r2SCAN+rVV10 run on CsTa8Si2Te8 (P422) finished: mean surface energy of the equilibrium shape = 0.24 J/m², share of the equilibrium shape on its main form of face = 62 %, flatness of the equilibrium shape = 1, elongation of the equilibrium shape = 7.43, sphericity of the equilibrium shape = 0.64, formation energy of a 5 nm particle = -0.583 eV per atom
DFT-r2SCAN run on tetragonal Sm4Ni6Si6I (P-4m2) finished: mean surface energy of the equilibrium shape = 0.75 J/m², share of the equilibrium shape on its main form of face = 64 %, flatness of the equilibrium shape = 3.68, elongation of the equilibrium shape = 1, sphericity of the equilibrium shape = 0.70, formation energy of a 5 nm particle = -0.744 eV per atom
DFT-r2SCAN run on trigonal Li2Co12Ni7 (P3m1) finished: mean surface energy of the equilibrium shape = 1.51 J/m², share of the equilibrium shape on its main form of face = 52 %, flatness of the equilibrium shape = 2.05, elongation of the equilibrium shape = 1, formation energy of a 5 nm particle = 0.173 eV per atom
r2SCAN+rVV10 run on rhombohedral Bi2In13Se21 (R-3) finished: mean surface energy of the equilibrium shape = 0.23 J/m², share of the equilibrium shape on its main form of face = 63 %, flatness of the equilibrium shape = 3.85, elongation of the equilibrium shape = 1, formation energy of a 5 nm particle = -0.536 eV per atom